Calculated properties

cubic scandium trialuminide (Al$_3$Sc) [Pm-3m, No. 221], Cu3Au-type (L1_2) structure, compressive loading along [100], other stress components fully relaxed by DFT (r2SCAN) -> interatomic distance of the most elongated Al-Sc neighbor pair at 10% strain in compression 2.968 Å, interatomic distance of the most elongated Al-Sc neighbor pair at 11% strain in compression 2.985 Å, interatomic distance of the most elongated Al-Sc neighbor pair at 11.4% strain in compression 2.991 Å, interatomic distance of the most elongated Al-Sc neighbor pair at 12% strain in compression 3.004 Å, interatomic distance of the most elongated Al-Sc neighbor pair at 14% strain in compression 3.077 Å